- C2/c BiVO4(010) on Fd-3m C(100): r2SCAN+rVV10 separation work 2.59 J/m², shortest interatomic distance across the interface 1.39 Å, interfacial dipole -0.692 eV
- Fd-3m ZnCr2O4(111) on top of P63/mmc MoSe2(0001): r2SCAN+rVV10 with HSE06 band edges VBO (ZnCr2O4 relative to MoSe2) -1.31 eV, CBO (ZnCr2O4 relative to MoSe2) 1.55 eV
- Pnma NdRhO3(001) on Amm2 BaTiO3(010): r2SCAN+rVV10 with HSE06 band edges (remark: 4f levels left out) VBO (NdRhO3 relative to BaTiO3) 1.58 eV, CBO (NdRhO3 relative to BaTiO3) 0.324 eV
- F-43m ZnS(110) on top of Pnma Sb2S3(101), lattice match 2: r2SCAN+rVV10 with HSE06 band edges VBO (ZnS relative to Sb2S3) 0.0960 eV, CBO (ZnS relative to Sb2S3) 1.72 eV
- P-6c2 BaTiSi3O9(0001)/P63/mmc MoSe2(0001) interface: r2SCAN+rVV10 separation work 0.337 J/m², shortest interatomic distance across the interface 3.10 Å, interfacial dipole 0.339 eV
- Y on Si(001): r2SCAN with HSE06 band edges Schottky barrier Φn 0.124 eV, Schottky barrier Φp 0.995 eV [observed: Y on Si: Schottky barrier for electrons = 0.38 eV (lightly doped n-type, diode saturation current), Schottky barrier for holes = 0.7 eV (p-type)]
- Fm-3m CaS(100) on Pnma LaScO3(001): r2SCAN+rVV10 separation work 0.868 J/m², shortest interatomic distance across the interface 2.29 Å, interfacial dipole -0.00281 eV
- Fm-3m SrF2(110) on Pbam Ca2SnO4(010): r2SCAN+rVV10 separation work 1.31 J/m², shortest interatomic distance across the interface 2.34 Å, interfacial dipole -0.0117 eV
- MnB (space group No. 141), (112) slab: r²SCAN specific surface energy 2.44 J/m²
- amorphous AlYO3 on GaN: r2SCAN with hybrid band edges (remark: a learned potential made the glass) valence-band offset ΔEv (barrier for holes) 1.38 eV
- I41/amd YPO4(100) on P63/mmc InSe(0001): r2SCAN+rVV10 with HSE06 band edges VBO (YPO4 relative to InSe) -3.10 eV, CBO (YPO4 relative to InSe) 3.65 eV
- Pnma CaTiO3(010) on I-4 Cu2ZnSnS4(100): r2SCAN+rVV10 separation work 0.707 J/m², shortest interatomic distance across the interface 1.69 Å, interfacial dipole -2.79 eV